DFT results

| Crystal | Symmetry | System | Functional | Remark | Result |
|---|---|---|---|---|---|
| orthorhombic Si2 Ti1 | Fddd | I trapped at a vacancy of Ti, I next to 4 Ti and 10 Si, one Si atom moved from its own site to a site of Ti | DFT (r2SCAN) | - | partial charge on iodine from Bader analysis -0.59 e; V_Bader(I) 22.5 Å³ |
| hexagonal N1 Ta1 | P-62m | I_i defect, another low site, I takes a site of N and pushes that atom out, I next to 5 Ta and 5 N, host Ta/N displaced off the lattice sites, 0.41 Å from the nearest ideal N site | DFT (r2SCAN) | - | partial charge on iodine from Bader analysis -0.59 e; V_Bader(I) 19.6 Å³ |
| hydroxylated hexagonal La2O3(0001), with 10.0 OH per nm² | - | I atom (bonded to 2 La of the surface; accepting 2 H bonds from O) of reacted SiH2I2 (split into H2ISi (on O) and I (on La)), coverage 0.83 per nm² | r2SCAN on r2SCAN+rVV10 geometries | one of several forms of this termination; the surface is metastable, as it has a lower form; other products may be lower | Bader charge on I in the ground state -0.74 e |